DFT results

amorphous HfO2 film surface with an areal OH density of 6.7/nm², reaction O-H* + Hf(OtBu)4 → O-Hf(OtBu)3* + tBuOH (Hf(OtBu)4 = tetrakis(tert-butoxo)hafnium) at a full inhibitor layer of trimethoxy(propyl)silane (bound by Si(nPr)(OMe)3 + H* → SiC5H13O2* + CH4O; 2.5 per nm²), less one molecule per cell,, 1.19 nm² periodic slab model / HSE06-D3(BJ)//r2SCAN+rVV10 (remark: not checked against measurements; one patch of a glass that a learned potential made) / final-state energy with products adsorbed, relative to reactants at infinite separation: -0.33 eV / ΔEr for non-interacting reactants going to non-interacting products: 0.13 eV